| Formula | Space group | System | Theory | Remark | Highest zone-center phonon [cm-1] |
|---|---|---|---|---|---|
| CuAu2Mg3 | #65 | in the unit cell of Mg3Ir2Cu | GGA-PBEsol | without LO-TO splitting | 349 |